Simulation summary

EuHg in Pm-3m | DFT-r2SCAN | ΔEf: -0.63 eV per atom
tetragonal WCuRbS4 in I-4 | DFT-r2SCAN | ΔEf: -0.89 eV per atom
monoclinic gallium(III) sulfide | DFT-PBE | ΔEf: -0.67 eV per atom; vs measured: formation enthalpy = -1.07 eV/atom (298 K)
cubic BiNb3 in Pm-3n | DFT-r2SCAN | ΔEf: -0.05 eV per atom
ThCoGaH2 in P-6m2 | r2SCAN+rVV10 | ΔEf: -0.39 eV per atom
trigonal Mn3Cs2F8 in P-3m1 | r2SCAN+U | ΔEf: -2.85 eV per atom
rhombohedral BiBa2Cs2I3 in R-3m | DFT-r2SCAN | ΔEf: -1.68 eV per atom
monoclinic Gd2Rb3O5 in Pm | DFT-r2SCAN | ΔEf: -2.49 eV per atom
monoclinic double perovskite strontium cobalt tungstate | r2SCAN+U | ΔEf: -2.63 eV per atom
cubic Co4N (tetracobalt nitride) in Pm-3m | DFT-PBE | ΔEf: 0.09 eV per atom
Ag2ReBr6 in R-3 | r2SCAN+rVV10 | ΔEf: -0.42 eV per atom
hexagonal Zr2Se in P63/mmc, no spin | DFT-PBE | ΔEf: -0.82 eV per atom
TiCl2F in P42/mmc | r2SCAN+rVV10 | ΔEf: -2.55 eV per atom
orthorhombic Ba2OTe2 in Immm | DFT-PBE | ΔEf: -1.55 eV per atom
rhombohedral Ba2P2S6 (barium hexathiohypodiphosphate) in R-3m | r2SCAN+rVV10 | ΔEf: -1.37 eV per atom
orthorhombic VZrO4 in Cmmm | r2SCAN+U | ΔEf: -3.05 eV per atom
monoclinic HgCuTl4O4 in C2/c | r2SCAN+rVV10 | ΔEf: -0.60 eV per atom
orthorhombic UBC (uranium borocarbide) in Cmcm | DFT-PBE | ΔEf: -0.45 eV per atom
triclinic NiCdF5 in P-1 | r2SCAN+U | ΔEf: -2.13 eV per atom
orthorhombic ThCuTlTeSe2 in Cmcm | DFT-HSE06 | ΔEf: -1.14 eV per atom
cubic NiCs2H6Kr in Fm-3m, no spin | r2SCAN+rVV10 | ΔEf: -0.26 eV per atom
monoclinic PbRb3Sb3 in Cm | r2SCAN+rVV10 | ΔEf: -0.47 eV per atom
hexagonal GdN (gadolinium nitride) in P63/mmc | DFT-r2SCAN | ΔEf: -1.66 eV per atom; vs measured: GdN (rock salt, Fm-3m): formation enthalpy = -331 kJ/mol
LaNi4Cu in P6/mmm | DFT-r2SCAN | ΔEf: -0.23 eV per atom